DFT results

Ca₃MgO₂S₂ [Cmmm] | DFT-LDA (remark: doubtful: the cell and its end members may not have kept one structure) | ΔE_mix vs. Cmmm Ca₃MgO₄ and Cmmm Ca₃MgS₄ 317.0 meV per atom